rVV10 run on C4H20B4I2N2O6 (P-1), 3 GPa (remark: doubtful) finished: hole effective mass mh* harmonically averaged over directions = 7.326 m0
DFT-r2SCAN run on GaPb2NaO4 (I-42m) finished: hole effective mass mh* harmonically averaged over directions = 0.978 m0
DFT-r2SCAN run on Bi2Si2O7 (C2/m) finished: hole effective mass mh* harmonically averaged over directions = 0.924 m0
MS2 run on SrSiO3 (Pm-3m) (remark: doubtful) finished: hole effective mass mh* harmonically averaged over directions = 0.909 m0
DFT-r2SCAN run on R-Nb2O5 (C2/m), +1% biaxial strain in the (010) plane finished: hole effective mass mh* harmonically averaged over directions = 1.946 m0, elastic strain energy = 2.082 meV/atom, average in-plane stress (tensile positive) = 2.630 GPa
PBEsol+D3(BJ) run on C22Br14 (C2/m) (remark: doubtful) finished: hole effective mass mh* harmonically averaged over directions = 2.330 m0
rVV10 run on Pb2LiNaS3 (Cm) (remark: doubtful) finished: hole effective mass mh* harmonically averaged over directions = 1.512 m0
HSE06+D3 run on bcc Ar (remark: doubtful) finished: hole effective mass mh* harmonically averaged over directions = 3.733 m0
r2SCAN+D3(BJ) run on PdO2F2 (P-1) (remark: doubtful) finished: hole effective mass mh* harmonically averaged over directions = 3.608 m0
PBEsol+D3(BJ) run on Ga2AlP3 (Cm), +1% biaxial strain in the (010) plane finished: hole effective mass mh* harmonically averaged over directions = 0.298 m0
DFT-r2SCAN run on PdRb2O2 (Immm) finished: hole effective mass mh* harmonically averaged over directions = 1.786 m0, Voigt–Reuss–Hill shear modulus = 26.01 GPa, E_VRH = 68.22 GPa, νH = 0.311, polycrystalline longitudinal sound velocity = 4.075 km s⁻¹
DFT-PBEsol run on ZnCd2Mg3Te6 (P3m1) finished: hole effective mass mh* harmonically averaged over directions = 0.313 m0, Voigt–Reuss–Hill shear modulus = 13.06 GPa, E_VRH = 35.28 GPa, second-order elastic constant C11 = 57.63 GPa, second-order elastic constant C12 = 32.29 GPa
rVV10 run on Kr (Fm-3m), 4.5 GPa (remark: doubtful) finished: hole effective mass mh* harmonically averaged over directions = 1.024 m0
TASK run on Sr3AsClBr2 (P4/mmm), -0.5% biaxial strain parallel to (001) finished: hole effective mass mh* harmonically averaged over directions = 0.511 m0
DFT-PBEsol run on rhodochrosite (MnCO3) (R-3c) (remark: doubtful) finished: hole effective mass mh* harmonically averaged over directions = 3.134 m0
DFT-PBEsol run on TiSiO4 (I4_1/a), uniaxial [110] strain of +4.5%, laterally clamped (remark: doubtful) finished: hole effective mass mh* harmonically averaged over directions = 1.353 m0
N12 run on ordered Cs0.25Li0.75TaS3 (Im-3) (remark: doubtful: the gap is so narrow that the bands may be inverted) finished: hole effective mass mh* harmonically averaged over directions = 0.115 m0
DFT-r2SCAN run on Bi2Sr5OTe (P4/mmm), 3 GPa finished: hole effective mass mh* harmonically averaged over directions = 0.207 m0
DFT-PBEsol run on MgSnS2 (I-42d) finished: hole effective mass mh* harmonically averaged over directions = 0.724 m0
rVV10 run on C11H17NO3 (P1), uniaxial [001] strain of +1.5%, laterally clamped (remark: doubtful) finished: hole effective mass mh* harmonically averaged over directions = 4.620 m0
AK13 run on TaNa2CsSe4 (I-42m) finished: hole effective mass mh* harmonically averaged over directions = 2.679 m0
HISS+SOC run on orthorhombic TiBaO3, +5.4% shear deformation between [001] and [010] (remark: doubtful) finished: hole effective mass mh* harmonically averaged over directions = 1.162 m0
DFT-r2SCAN run on GaAl6NAs6 (Cm), +1.2% uniaxial strain along [100] finished: hole effective mass mh* harmonically averaged over directions = 0.364 m0, elastic strain energy = 0.792 meV/atom, uniaxial stress σ (positive in tension) = 1.047 GPa
r2SCAN+D3(BJ) run on GaB3N2As2 (Pmm2) (remark: doubtful: the gap is so narrow that the bands may be inverted) finished: hole effective mass mh* harmonically averaged over directions = 0.153 m0
PBEsol+D3(BJ) run on alpha-cristobalite GeO2 (P4_12_12), ε_[110] = -1.6%, uniaxial finished: hole effective mass mh* harmonically averaged over directions = 2.436 m0, elastic strain energy = 0.361 meV/atom, uniaxial stress σ (positive in tension) = -0.331 GPa
DFT-r2SCAN run on PbCdSe2 (P63mc), -4.5% uniaxial strain along [11-20], other dimensions held finished: hole effective mass mh* harmonically averaged over directions = 1.076 m0, elastic strain energy = 11.19 meV/atom, uniaxial stress σ (positive in tension) = -2.517 GPa
DFT-r2SCAN run on CaZnAs (C2/m) finished: hole effective mass mh* harmonically averaged over directions = 0.752 m0, Voigt–Reuss–Hill shear modulus = 28.89 GPa, E_VRH = 73.97 GPa, νH = 0.280, polycrystalline longitudinal sound velocity = 4.634 km s⁻¹
DFT-r2SCAN run on fergusonite YNbO4 (C2/c), +1.12% shear strain between [100] and [010] finished: hole effective mass mh* harmonically averaged over directions = 1.821 m0, elastic strain energy = 0.296 meV/atom, shear component of the stress tensor = 0.641 GPa
r2SCAN+D3(BJ) run on C12H12N2Te2 (P-1), 4 GPa finished: hole effective mass mh* harmonically averaged over directions = 0.830 m0
DFT-PBEsol run on Be2CdSe3 (Cc) finished: hole effective mass mh* harmonically averaged over directions = 0.403 m0
vdW-DF2 run on PtSnS4 (C2/m) finished: hole effective mass mh* harmonically averaged over directions = 0.557 m0
vdW-DF-cx run on PbZn7O8 (P3m1) finished: hole effective mass mh* harmonically averaged over directions = 2.724 m0